Simulation summary

DFT (r2SCAN) run on CsAgHfTe3 in Cmcm finished: crystal density = 6.54 g cm⁻³, decomposition energy (negative if stable) = 49 meV atom⁻¹, energy of cohesion = 3.69 eV atom⁻¹
r2SCAN+U run on MoLiO₂ in Fd-3m, No. 227 finished: crystal density = 5.48 g cm⁻³, decomposition energy (negative if stable) = 7 meV atom⁻¹
DFT (r2SCAN) run on Au₂Ag₃Rb in P6/mmm, No. 191 finished: crystal density = 9.90 g cm⁻³, energy of cohesion = 2.81 eV atom⁻¹, Fermi-level density of states = 0.22 per eV per atom
DFT (r2SCAN) run on SrLi₂B₁₄ in P4/mbm, No. 127 finished: crystal density = 2.70 g cm⁻³, decomposition energy (negative if stable) = 51 meV atom⁻¹, energy of cohesion = 5.69 eV atom⁻¹
r2SCAN+rVV10 run on Al₃SbTe₂Se in Pca2₁, No. 29 finished: crystal density = 4.24 g cm⁻³, energy of cohesion = 3.63 eV atom⁻¹
DFT (r2SCAN) run on TiBe₄N₄ in P2/c, No. 13, no spin finished: crystal density = 3.28 g cm⁻³, energy of cohesion = 5.54 eV atom⁻¹
DFT (r2SCAN) run on Bi₆As₁₀O₂₃ in P1, No. 1 finished: crystal density = 6.21 g cm⁻³, decomposition energy (negative if stable) = 30 meV atom⁻¹, energy of cohesion = 4.04 eV atom⁻¹
r2SCAN+rVV10 run on CrB₂O₆ in P2₁, No. 4 finished: crystal density = 2.90 g cm⁻³, decomposition energy (negative if stable) = 91 meV atom⁻¹, energy of cohesion = 5.82 eV atom⁻¹